First-principles data

| compound | functional | shortest interfacial contact distance [angstrom] | interfacial dipole shift [eV] |
|---|---|---|---|
| orthorhombic Mo2C(010)/monoclinic ScNbO4(010) | r2SCAN+rVV10 | 2.08 | 0.231 |
| cubic Al(110)/cubic CdO(100), coincidence cell 2 | r2SCAN+rVV10 | 1.80 | 0.541 |
| tetragonal YSi2(101)/hexagonal AlN(10-10) | r2SCAN+rVV10 | 1.80 | 1.28 |
| cubic Al(100)/cubic BaTe(100) | r2SCAN+rVV10 | 2.97 | 1.01 |